Hg2SO4 (space group P2/c) | mBJ | electron effective mass: 0.46 m_e
tetragonal BaRh2P2 (space group I4/mmm, #139), neutral rhodium-on-phosphorus antisite defect (RhP), vs. pure elements, 25 atoms/cell | HSE06 (remark: doubtful: it includes the strain energy of another functional's geometry) | formation energy: 0.92 eV
(11-20)-oriented rhombohedral Fe2CoNi surface (space group R3m, #160), thickness t = 6.2 Å | r²SCAN+rVV10 (remark: doubtful: it includes the strain energy of another functional's geometry) | surface energy: 2.62 J/m2
Ca4PdN2 (space group Cmcm), Sc substituting for Ca (4-fold site), 1 in 16 | mBEEF (remark: doubtful: it includes the strain energy of another functional's geometry) | substitution energy: -0.55 eV
monoclinic GaNbO4 (space group C2/m, #12), oxygen-site selenium (SeO) (site 1 of 4), 1 in every 24 substituted | optB88-vdW | calculated widest gap near the Fermi level: 1.953 eV | calculated gap between filled and empty levels: 1.953 eV
Ca2AgAuPb4 (space group P-4m2) | HSE06 | density of states within about 0.4 eV of the Fermi level: 0.391 states/eV per atom
monoclinic WMo3S3Te5 (space group Pm, #6) | SCAN+rVV10 (remark: doubtful: it includes the strain energy of another functional's geometry) | formation energy: -0.46 eV/atom
(110)-oriented cubic RhPtNiGa surface (space group F-43m, #216), thickness t = 4.2 Å | r2SCAN (remark: doubtful) | work function: 4.86 eV
tetragonal Hf2CrIn (space group P4/mmm, #123) | PET-OMat-S (machine-learned potential) | formation energy: -0.05 eV/atom
orthorhombic TaMo3Rh2Co2 (space group Fmm2, #42) | PBEsol | mean distance from Ta to its 12 nearest neighbours: 2.702 Å
Sc3Te2Se2 (space group C2/m), (110) surface, 3.7 Å film | r2SCAN | work function: 4.20 eV
(001)-oriented tetragonal TiNi4P2 surface (space group P42/mnm, #136), thickness t = 5.3 Å | HSE06 | calculated band gap: 0.00 eV
cubic MgPtNiAl (space group F-43m, #216) | SevenNet-0 (machine-learned potential) | lowest optical phonon at the zone centre (negative if imaginary): 82.29 cm⁻¹
gasparite-(La) (LaAsO4), arsenic-site phosphorus (PAs), 1 in every 4 substituted | MACE-MPA-0 (machine-learned potential) | substitution energy: -3.98 eV
monoclinic BaYMnS4 (space group P21/m, #11), barium-site calcium (CaBa), 1 in every 4 substituted | PET-OMat-S (machine-learned potential) | substitution energy: 0.71 eV
ilmenite-type ZnSiO3 (space group R-3, #148), zinc-site iron (FeZn), 1 in every 8 substituted | r2SCAN | net spin moment of the cell: 4 μB | largest spin moment on one atom: 3.491 μB